Simulation summary

With PBEsol on HSE06 geometries, we obtain for a substitutional nitrogen impurity at the oxygen site next to sodium in an interstitial position in alpha-quartz O2Si [No. 154] (charge +1, spin 1/2, about C1 symmetry, nucleus: Na with 5 O at 2.16 to 2.53 Å and 1 N at 2.43 Å, part of the defect, 2.43 Å from the atom with the most spin) (remark: the isotropic part lacks core polarization) an isotropic ²³Na hyperfine coupling a of -4.84 MHz and an axial ²³Na hyperfine coupling b (A∥ = a + 2b) of 0.67 MHz.